Computed values

Calculations on GeMn<sub>9</sub>Si<sub>2</sub> (space group No. 164) with DFT (PBEsol) yield a bulk modulus of 232 GPa.

With HSE06 hybrid DFT, we obtain for the (11-20) AgBaZn<sub>2</sub> surface (space group No. 160) (6.7 Å slab) a density of states within about 0.2 eV of the Fermi level of 0.409 states/eV per atom.

With AM05, we obtain for Co<sub>3</sub>NiSi<sub>4</sub>Yb<sub>2</sub> (space group No. 21) (remark: doubtful: it includes the strain energy of another functional's geometry) a formation energy of -0.76 eV per atom.

Calculations on the (110) Fe<sub>2</sub>Ge surface (space group No. 139) (10.8 Å slab) with r2SCAN meta-GGA yield a surface energy of 1.00 J/m².

With r2SCAN meta-GGA, we obtain for HfIr2Zn (space group Fm-3m) a lattice constant a of 6.270 Å, a density of 16.93 g/cm³, a mean distance to the nearest neighbour of 2.715 Å and a shortest distance between two atoms of 2.715 Å.

Calculations on the (10-10) surface of AuBi (space group P63/mmc) (15.9 Å film) with HSEsol yield a work function of 4.06 eV.

With PBEsol+DMFT, we obtain for scheelite CrErO<sub>4</sub> a largest lasting moment of a d shell in the paramagnet of 0.939 μB, a largest instantaneous moment of a d shell of 1.792 μB and a mass enhancement of the quasiparticles of 2.414.

With optB88-vdW, we obtain for the point defect Sc<sub>Nb</sub> (site 1 of 2) in bismuth niobate (space group No. 2) (1 in every 4 substituted) (remark: doubtful: it includes the strain energy of another functional's geometry) a substitution energy of 1.09 eV.

Calculations on CaAlGeO4F (space group C2/c) with DFT (PBEsol) yield a hole mass (harmonic mean over directions) of 2.460 m_e, a shear modulus (Hill average) of 59.57 GPa, a Young's modulus (Hill average) of 152.6 GPa, a highest zone-centre vibration of the computed cell of 838.1 cm⁻¹, a Poisson's ratio (Hill average) of 0.281 and a longitudinal speed of sound in a polycrystal of 6.947 km/s.

With r2SCAN meta-GGA, we obtain for Au<sub>4</sub>Br<sub>8</sub>Li<sub>3</sub>Na (space group No. 166) a formation energy of -1.00 eV per atom.

Calculations on the (010) Al<sub>5</sub>BaPd<sub>2</sub> surface (space group No. 71) (7.3 Å slab) with HSE06 hybrid DFT (remark: doubtful: it includes the strain energy of another functional's geometry) yield a surface energy of 1.17 J/m².

With DFT (PBEsol), we obtain for the neutral point defect Va<sub>Te</sub> (site 4 of 4) in ordered PbSe<sub>0.375</sub>Te<sub>0.625</sub> (space group No. 115) (32-atom host supercell) (remark: doubtful) a net spin moment of the cell of 0.265 μB and a largest spin moment on one atom of 0.030 μB.

With PET-MAD-S 1.6 (machine-learned potential), we obtain for the (110) Nb<sub>5</sub>Te<sub>4</sub> surface (space group No. 87) (7.3 Å slab) a surface energy of 0.42 J/m².

Calculations on AsBa<sub>4</sub>Sb<sub>3</sub>Y<sub>4</sub> (space group No. 38) with r2SCAN meta-GGA yield a density of states within about 0.4 eV of the Fermi level of 1.077 states/eV per atom and an energy of mixing from BaYAs and BaYSb in the I4/mmm structure of 9.530 meV/atom.

Calculations on a (110)-oriented slab of Co<sub>4</sub>Cu (≈12-Å-thick layer, film plane {210} in the underlying cubic frame, outermost Co exchanged for Ru) with DFT (PBEsol) yield a mean distance to the nearest neighbour of 2.425 Å, a height between the outermost atoms of 10.91 Å and a distance from a replaced site to the nearest atom of the rest of the film of 2.399 Å.

With DFT-LDA, we obtain for NiPd<sub>2</sub>Si<sub>4</sub> (space group No. 12) (remark: doubtful: it includes the strain energy of another functional's geometry) an energy of mixing from Pd3Si4 and Ni3Si4 in the C2/m structure of 2.589 meV/atom.

With HSE06 hybrid DFT, we obtain for the (100) surface of Ag2AuVS4 (space group I-42m) (5.5 Å film) an ionization energy of 6.26 eV.

With r2SCAN+SOC, we obtain for the point defect Ga<sub>Ge</sub> (site 2 of 4) in Ge<sub>2</sub>Se<sub>2</sub>SnTe (space group No. 156) (1 in every 12 substituted) (remark: doubtful: it includes the strain energy of another functional's geometry) a substitution energy of -0.16 eV.

Calculations on C<sub>6</sub>Si<sub>4</sub>TaTi (space group No. 156) with r2SCAN meta-GGA yield a density of states within about 0.4 eV of the Fermi level of 0.167 states/eV per atom.

With DFT (PBEsol), we obtain for vanadium on the zirconium site (site 2 of 2) in Lu<sub>4</sub>O<sub>12</sub>Zr<sub>3</sub> (space group No. 2) (1 in every 6 substituted) a substitution energy of 4.03 eV.

With MACE-MPA-0 (machine-learned potential), we obtain for the (100) Cu<sub>7</sub>Pd<sub>3</sub> surface (space group No. 12) (12.9 Å slab) a surface energy of 1.54 J/m².

With r2SCAN meta-GGA, we obtain for N<sub>2</sub>SSnY<sub>4</sub> (space group No. 187) a lattice constant a of 3.581 Å and a lattice constant c of 13.94 Å.

With WC, we obtain for a (100)-oriented slab of F<sub>3</sub>HMgRb<sub>2</sub> (~10 Å thick ({100} of the parent tetragonal lattice), outermost Rb replaced by K) an ionization energy of 4.67 eV.

With HSE06 hybrid DFT, we obtain for the neutral point defect Va<sub>Al</sub> in Al<sub>2</sub>GaIn<sub>2</sub>N<sub>5</sub> (space group No. 119) (50-atom host supercell) a computed widest gap near the Fermi level of 0.660 eV, a computed gap between filled and empty levels of 0.660 eV, a net spin moment of the cell of 3 μB and a largest spin moment on one atom of 0.625 μB.

Calculations on the (100) AsFSrZn surface (space group No. 129) (4.1 Å slab) with DFT (PBEsol) yield a computed smallest direct gap of 0.900 eV.

With DFT (PBEsol), we obtain for the neutral point defect He<sub>i</sub> in Al<sub>2</sub>MnV (space group No. 123) (32-atom host supercell) (remark: doubtful: the cell isn't fully relaxed) a density of states within about 0.4 eV of the Fermi level of 0.709 states/eV per atom, a spin polarisation near the Fermi level of -4.96 %, a net spin moment of the cell of 17.91 μB and a largest spin moment on one atom of 2.321 μB.

Calculations on the neutral point defect Ag<sub>Al</sub> (site 4 of 4) in AgAl<sub>5</sub>Ga<sub>2</sub> (space group No. 12) (32-atom host supercell) with HISS yield a density of states within about 0.4 eV of the Fermi level of 0.288 states/eV per atom.

With AM05, we obtain for AlCNb<sub>2</sub> MAX phase (space group No. 194) a density of states within about 0.4 eV of the Fermi level of 0.361 states/eV per atom.

With HSE12s, we obtain for GeRh<sub>3</sub>Y<sub>2</sub> (space group No. 166) a density of states within about 0.4 eV of the Fermi level of 0.407 states/eV per atom.

Calculations on Mn3Pd4In (space group I4/mmm) with r2SCAN meta-GGA yield a density of states within about 0.4 eV of the Fermi level of 0.339 states/eV per atom and a largest spin moment on one atom of 4.272 μB.

Calculations on MgCuSiO4 (space group Imma) with r2SCAN meta-GGA yield a largest spin moment on one atom of 0.655 μB.

Calculations on the (101) ordered Rb<sub>2</sub>S<sub>0.5</sub>Se<sub>0.5</sub> surface (space group No. 123) (9.0 Å slab) with HISS yield a computed band gap of 2.77 eV.